First-principles data

When ScMgIrPd (P4mm) is calculated with r2SCAN meta-GGA, the mean Bader charge (Sc) is 1.61 e, the mean Bader charge (Mg) is 1.60 e, the mean Bader charge (Ir) is -1.84 e and the mean Bader charge (Pd) is -1.37 e. When Sr4HgI8 (Cm) is calculated with r2SCAN+rVV10, the mean Bader charge (Sr) is 1.55 e, the mean Bader charge (Hg) is -0.01 e and the mean Bader charge (I) is -0.77 e. We ran r2SCAN+rVV10 on MgPuBr6 (P-31m) and found that its mean Bader charge (Mg) is 1.71 e, its mean Bader charge (Pu) is 2.05 e and its mean Bader charge (Br) is -0.63 e. We ran r2SCAN meta-GGA on Y2PdPt3Si4 (P-4m2) and found that its mean Bader charge (Y) is 1.80 e, its mean Bader charge (Pd) is -0.77 e, its mean Bader charge (Pt) is -2.09 e and its mean Bader charge (Si) is 0.86 e. We ran r2SCAN meta-GGA on Y3Rh4As4 (Immm) and found that its mean Bader charge (Y) is 1.72 e, its mean Bader charge (Rh) is -0.52 e and its mean Bader charge (As) is -0.77 e. When BiO2 (I41/amd) is calculated with r2SCAN meta-GGA, the mean Bader charge (Bi) is 2.25 e and the mean Bader charge (O) is -1.13 e. When Cs2RbCu2Br6 (P-1) is calculated with r2SCAN+U+rVV10, the mean Bader charge (Cs) is 0.85 e, the mean Bader charge (Rb) is 0.85 e, the mean Bader charge (Cu) is 0.63 e and the mean Bader charge (Br) is -0.64 e. We ran r2SCAN meta-GGA on Ra3ZnNb2O9 (P-3m1) and found that its mean Bader charge (Ra) is 1.63 e, its mean Bader charge (Zn) is 1.38 e, its mean Bader charge (Nb) is 2.79 e and its mean Bader charge (O) is -1.32 e.